{"compound": "(42-61) twin in WC-type TaN", "method": "GGA-PBEsol", "remark": "not checked against measurements", "work of separation per unit area [J/m2]": 3.80}
{"compound": "VSi2/O/VSi2 stack ((0001)-oriented C40 leads, 7 O atoms/nm²)", "system": "lower layer first, close-packed rows parallel", "method": "r²SCAN", "remark": "this method missed its lab check; an idealized interface; the parted faces rebuild; a lower structure may exist", "minimum work of separation [J/m2]": 1.84}
{"compound": "(20-25)/(20-25) symmetric tilt interface with common [1-210] axis between two grains of hcp Ti", "method": "r²SCAN", "remark": "not checked against measurements; r2SCAN puts another bulk phase lower; may depend on the cell's size", "work of separation per unit area [J/m2]": 3.50}